formula	system	theory	remark	result
unsupported (112) nanosheet comprising 8 cationic layers of t-ZrO2 (P42/nmc)	indexed on a 3.6 × 3.6 × 5.2 Å cell, bare	r2SCAN+rVV10	not checked against measurements; it may have no barrier to the lower form; only metastable	energy above the lowest structure found for this film 30 meV per cation
gaseous VCl3(NiPr2)	name: trichloro(diisopropylamido)vanadium	r2SCAN-D4//ωB97X-D3(BJ)	not checked against measurements; the double hybrid and the other functionals disagree; the ion is at best metastable	adiabatic ionization energy 7.61 eV
chlorinated monoclinic HfO2(-111) with 2.3 terminal and 6.9 bridging Cl per nm²	one impact of a neutral 50 eV Ar atom, incident along the normal, on a line that passes 0.48 Å from Cl 1.1 Å above the top and 1.72 Å from Hf 0.6 Å below the top, slab at 0 K, depths below the host's highest atom, negative above it	r2SCAN molecular dynamics	one trajectory, not a mean	depth of the projectile (at 39.7 fs) -1.42 Å; depth of the projectile (at 92.7 fs) -1.04 Å; depth of the projectile (at 131.1 fs) -2.22 Å; depth of the projectile (at 165.2 fs) -3.45 Å; depth of the projectile (at 201.2 fs) -4.80 Å
I abstraction from adsorbed SiI2OC(CH3)(CHC(CH3)(O)) to give adsorbed SiIOC(CH3)(CHC(CH3)(O)) and adsorbed I on the Sc/Si-terminated ScSi(010) surface (axes c < a < b)	-	rev-vdW-DF2	further bonds break past the saddle	Si-I distance in the transition state (breaking bond) 3.26 Å; magnitude of the transition state's imaginary frequency (rigid slab) 32 cm-1; net Bader charge on the adsorbate in the transition state -2.13 e; zero-point correction to the forward barrier -0.01 eV